First-principles data

| formula | system | functional | remark | magnetic moment summed over the atomic spheres of the OH at 6.19 fs [μ_B] | magnetic moment summed over the atomic spheres of the OH at 13.68 fs [μ_B] | magnetic moment summed over the atomic spheres of the OH at 22.63 fs [μ_B] | magnetic moment summed over the atomic spheres of the OH at 36.13 fs [μ_B] | magnetic moment summed over the atomic spheres of the OH at 54.13 fs [μ_B] |
|---|---|---|---|---|---|---|---|---|
| rearranged form of amorphous SiO2 with OH | recoil ejection of OH from the surface, kick along the outward normal to the group OH as a whole, which has 1 O-Si bond to the surface and whose O lies 0.31 Å below the highest atom, 1.45 nm² cell at 0 K, one trajectory after a recoil of 7.304 eV | r2SCAN molecular dynamics | a learned potential made the glass | 0.00 | 0.00 | 0.43 | 0.64 | 0.69 |